Nb1 Pd14 Ti1 [Cmmm] was studied in r²SCAN, where its mixing enthalpy with respect to I4/mmm TiPd7 and I4/mmm NbPd7 equals -3.776 meV/atom.